Computed values

[DFT (r2SCAN)] MnAu₄Mg₃ (space group I4/mmm): enthalpy of formation = -0.55 eV/atom